MACE-MPA-0 (machine-learned potential) run on In2AlBi3 (P3m1, #156) (remark: without LO-TO splitting) finished: highest zone-center phonon = 230 cm-1
r2SCAN meta-GGA run on ordered In0.5Ga0.5Te, 2D slab (remark: doubtful) finished: hole mass (harmonic mean over directions) = 2.151 m_e
SevenNet-l3i5+D3(BJ) (machine-learned potential) run on ZnAl2SnO6 (P-3m1, #164), (0001) in-plane biaxial strain of +2%, no out-of-plane cell relaxation (remark: without LO-TO splitting) finished: highest zone-center phonon = 857 cm-1
DFT (PBEsol) run on wurtzite ZnSe (P63mc, #186) finished: lowest optical phonon at the zone centre (negative if imaginary) = 53.29 cm⁻¹